First-principles data

Task: estimate the MS2 result for an atomically thin sheet of Bi₂BrI₃Cl₂.
Answer: computed band gap 3.00 eV

Task: estimate the RPBE result for an atomically thin sheet of Hf₂SnS₅O (remark: doubtful).
Answer: ionization potential 6.17 eV

When RuO2 (P42/mnm) is measured, the work function is 5.1 eV.
Task: estimate the PBE result for the (001) ruthenium dioxide surface (space group No. 136) (7.7 Å film).
Answer: work function 4.39 eV

Task: estimate the r²SCAN+SOC result for the (100) LaAgAl₃ surface (space group No. 107) (13.1 Å film).
Answer: computed band gap 0.00 eV

Task: estimate the PBE+D3 result for the (11-20) GaBAsSb surface (space group No. 160) (5.8 Å film) (remark: doubtful: it includes the strain energy of another functional's geometry).
Answer: surface energy 0.93 J/m²

Task: estimate the PBE+D3(BJ) result for an atomically thin sheet of InAlTe₃ (space group No. 8) (2 layers).
Answer: mean distance to the nearest neighbour 2.752 Å, height between the outermost atoms 16.95 Å and mean spacing of the layers 10.09 Å

Q: What does PET-OMAD-S (machine-learned potential) give for the (11-20) Sc₂CuGeN₄ surface (space group No. 187) (6.8 Å film)?
A: The surface energy is 0.77 J/m².

Q: What does HSE06 give for the (11-20) InGaAl₃As₅ surface (space group No. 160) (6.2 Å film)?
A: The ionization potential is 5.61 eV.

Task: estimate the LDA result for the (100) HgZnF₄ surface (space group No. 65) (3.5 Å film).
Answer: electron affinity 6.68 eV

Q: What does PBE+D3 give for Mg2Zn4Se3Te3 (space group P3m1)?
A: The computed widest gap near the Fermi level is 0.915 eV and the computed gap between filled and empty levels is 0.915 eV.

Task: estimate the PBEsol result for the (010) Si₂GeSn surface (space group No. 8) (5.1 Å film).
Answer: mean distance to the nearest neighbour 2.536 Å, distance between the film's outermost nuclei 3.387 Å and shortest distance between two atoms 2.424 Å

Q: What does r2SCAN give for the (111) IrSi₂ surface (space group No. 225) (6.6 Å film)?
A: The mean distance to the nearest neighbour is 2.405 Å, the distance between the film's outermost nuclei is 4.570 Å and the shortest distance between two atoms is 2.400 Å.

Task: estimate the rev-vdW-DF2 result for an atomically thin sheet of SnPtSe₄.
Answer: electron affinity 4.86 eV

As measured, GaAs (F-43m) has an ionisation energy of 5.47 eV (vacuum-cleaved surface).
Task: estimate the HSE06@PBE result for the (10-10) wurtzite gallium arsenide surface (space group No. 186) (13.7 Å film).
Answer: ionization potential 5.18 eV

Q: What does optB88-vdW give for a neutral Hf vacancy (V_Hf) in TaHfC₂ (space group No. 187) (32-atom cell, from the pure elements) (remark: doubtful: it includes the strain energy of another functional's geometry)?
A: The defect formation energy is 6.53 eV.

Experiment gives TiO2 (rutile, P42/mnm) a mean surface energy of 2.2 J/m² (anhydrous surface).
Task: estimate the LDA result for the (001) bronze-phase titanium dioxide surface (18.8 Å film) (remark: doubtful: it includes the strain energy of another functional's geometry).
Answer: surface energy 0.87 J/m²

Q: What does LDA give for a neutral Pt vacancy in YPtCu4 (space group F-43m) (24-atom cell, from the pure elements)?
A: The defect formation energy is 2.59 eV.

In the lab, bulk SiO2 (phase not stated) shows a band gap of 9.0 eV (300 K).
Task: estimate the HSE06@PBE result for the (001) alpha-cristobalite silica surface (space group No. 92) (5.3 Å film).
Answer: computed band gap 5.29 eV

Q: What does r2SCAN give for the (100) surface of CdZn2Te3 (space group I-4m2) (6.6 Å film)?
A: The surface energy is 0.31 J/m².

Q: What does RPBE give for a (110) slab of HfZrZn (about 9 Å thick, with Mg for the outermost Zn)?
A: The work function is 4.04 eV.

Q: What does LDA give for an atomically thin sheet of WSeTe (space group No. 186) (3 layers) (remark: doubtful)?
A: The ionization potential is 3.79 eV.

Task: estimate the PBEsol result for BaSr₂Si₆N₂O₁₂ (space group No. 147).
Answer: volume 13.0 Å³ per atom

Q: What does HSE06@PBE give for an atomically thin sheet of SnGeSe₂ (space group No. 11) (1 layer)?
A: The computed smallest direct gap is 1.660 eV.

Q: What does r2SCAN give for N substituting for O (next to 2 Nb) in TaNbO5 (space group P2/m) (1 in 20) (remark: doubtful: it includes the strain energy of another functional's geometry)?
A: The substitution energy is 4.58 eV.